## RbCaF3 (P4/mbm), potassium substituting for rubidium, 1/6 substitution
r2SCAN results
lattice constant a: 6.232 angstrom
unit-cell parameter c: 4.470 angstrom
average distance from the impurity site to the 12 nearest atoms: 3.122 angstrom
relative change in volume per atom: -0.873 %

## Ti₃MoCo₂Si₃ (Amm2, no. 38)
r2SCAN results
lattice constant a: 3.445 angstrom
b: 10.77 angstrom
unit-cell parameter c: 6.540 angstrom
volumetric mass density: 6.045 g/cc
mean nearest-neighbor separation: 2.410 angstrom
Si–neighbour distance averaged over the 9 closest atoms: 2.507 angstrom

## IrPdGe (P4/nmm, no. 129)
PBEsol results
lattice constant a: 3.837 angstrom
unit-cell parameter c: 6.277 angstrom

## FeAl (Pm3̄m, no. 221), Ru incorporated on the Al sublattice (Ru_{Al}), 1 of 16 replaced
PBEsol results
lattice constant a: 2.847 angstrom
average distance from the impurity site to the 8 nearest atoms: 2.466 angstrom
relative change in volume per atom: 0.152 %

## Fe₃O₄ (Amm2, no. 38), Re incorporated on the Fe sublattice (Re_{Fe}) (site 1 of 2), 1 of 18 replaced
r2SCAN results
lattice constant a: 9.892 angstrom
b: 2.791 angstrom
unit-cell parameter c: 9.872 angstrom
average distance from the impurity site to the 6 nearest atoms: 2.033 angstrom
relative change in volume per atom: 1.271 %

## Rb₂CuBr₃ (Pnma, no. 62)
r2SCAN results
lattice constant a: 13.17 angstrom
b: 4.401 angstrom
unit-cell parameter c: 13.65 angstrom

## LaPd₆Si₄ (P6̄m2, no. 187)
r2SCAN results
lattice constant a: 7.077 angstrom
unit-cell parameter c: 3.997 angstrom

## Sc₂Ni₂Zn (Immm, no. 71)
r2SCAN results
lattice constant a: 4.078 angstrom
b: 5.142 angstrom
unit-cell parameter c: 7.463 angstrom
volumetric mass density: 5.787 g/cc
mean nearest-neighbor separation: 2.479 angstrom
smallest interatomic separation: 2.350 angstrom